## Bi$_2$Se$_3$ (space group R$\bar{3}$m)
HSE06+D3 results
calculated smallest direct band-gap energy E$_g$,dir: 0.58 eV
calculated fundamental gap including spin–orbit effects: 0.24 eV
mass density: 7.98 g/cc
energy above the convex hull of competing phases: -63 meV/atom
measured: band gap 0.27 eV (tetradymite, 298 K), density 7.5 g/cm³ (hexagonal, 298 K)

## Ba2P2Se6 (space group P21/c)
r²SCAN+rVV10 results
calculated smallest direct band-gap energy E$_g$,dir: 2.62 eV

## langasite-type La$_3$Zn$_3$Ge$_2$SbO$_{14}$
HSE06 hybrid DFT results
calculated smallest direct band-gap energy E$_g$,dir: 4.91 eV
calculated fundamental gap including spin–orbit effects: 4.84 eV
mass density: 5.80 g/cc
energy above the convex hull of competing phases: 5 meV/atom

## Rb2Ba(CO3)2 (space group R-3m)
HSE06 hybrid DFT results
calculated smallest direct band-gap energy E$_g$,dir: 5.43 eV

## grossular (Ca$_3$Al$_2$Si$_3$O$_{12}$)
HSE06 hybrid DFT results
calculated smallest direct band-gap energy E$_g$,dir: 7.06 eV
mass density: 3.60 g/cc
energy above the convex hull of competing phases: -7 meV/atom
measured: density 3.61 g/cm³ (grossular garnet, specific gravity)

## NaGaW$_2$O$_8$ (space group C2/c)
HSE06 hybrid DFT results
calculated smallest direct band-gap energy E$_g$,dir: 6.20 eV
mass density: 5.43 g/cc
energy above the convex hull of competing phases: 22 meV/atom

## CdInSbTe (space group R3m)
HSE06 hybrid DFT results
calculated smallest direct band-gap energy E$_g$,dir: 0.82 eV

## TlCuThSe$_3$ (space group Cmcm)
HSE06 hybrid DFT results
calculated smallest direct band-gap energy E$_g$,dir: 2.62 eV
mass density: 7.27 g/cc
energy above the convex hull of competing phases: -48 meV/atom

## As$_2$S$_5$ (space group P2$_1$/c)
r2SCAN meta-GGA results
calculated smallest direct band-gap energy E$_g$,dir: 2.31 eV

## Ba(BF$_4$)$_2$ (space group C2/m)
HSE06 hybrid DFT results
calculated smallest direct band-gap energy E$_g$,dir: 10.61 eV
calculated fundamental gap including spin–orbit effects: 10.59 eV

## Ba3Al3NbSi2O14 (space group P321)
HSE06 hybrid DFT results
calculated smallest direct band-gap energy E$_g$,dir: 5.57 eV
calculated fundamental gap including spin–orbit effects: 5.54 eV
mass density: 4.51 g/cc
energy above the convex hull of competing phases: 2 meV/atom

## Sc$_3$SbO$_7$ (space group Cmcm)
HSE06 hybrid DFT results
calculated smallest direct band-gap energy E$_g$,dir: 5.30 eV
mass density: 4.89 g/cc
energy above the convex hull of competing phases: 61 meV/atom

## Sr$_4$Cu$_2$O$_7$ (space group P2$_1$/c)
r²SCAN+rVV10 results
calculated smallest direct band-gap energy E$_g$,dir: 1.20 eV

## Bi2Ge2S5 (space group P-3m1)
HSE06 hybrid DFT results
calculated smallest direct band-gap energy E$_g$,dir: 1.00 eV

## Ag6MgS4 (space group P42/nmc)
HSE06 hybrid DFT results
calculated smallest direct band-gap energy E$_g$,dir: 1.41 eV
calculated fundamental gap including spin–orbit effects: 1.39 eV

## YScSe$_3$ (space group Cmcm)
HSE06 hybrid DFT results
calculated smallest direct band-gap energy E$_g$,dir: 1.40 eV